1. AgBi intermetallic in P2_1/m: r2SCAN+rVV10 Re(ε) at 633 nm -13, imaginary dielectric function ε2(633 nm) 20